| Compound | Symmetry | measured | Theory | Result |
|---|---|---|---|---|
| orthorhombic AuAgTe | Cmcm | - | HSE | calculated minimum direct energy gap 0.80 eV |
| triclinic Ti2Nd2O7 | P-1 | Ti2Nd2O7 (P21): static permittivity = 36.5 (ceramic, at 9.1 GHz) | r²SCAN | total (electronic + ionic) dielectric constant 46.0 |